First-principles data

Q: What does r2SCAN with spin-orbit coupling give for rhombohedral AsCdInS in R3m?
A: The band gap with spin-orbit coupling in r2SCAN is 0.47 eV.

Q: What does r2SCAN with spin-orbit coupling give for cubic O3Pb2Rb2 in I2_13?
A: The band gap with spin-orbit coupling in r2SCAN is 1.50 eV.

Q: What does r2SCAN with spin-orbit coupling give for tetragonal GaInTe4Zn in I-4?
A: The band gap with spin-orbit coupling in r2SCAN is 1.13 eV.